Ag2CdGeS4 (space group I-4), (001) plane strained biaxially by +1.5% by HSE06 hybrid DFT (remark: without LO-TO splitting) → highest zone-center phonon 375 cm-1
In2GaPSb2 (space group P3m1) by DFT (PBEsol) (remark: without LO-TO splitting) → highest zone-center phonon 299 cm-1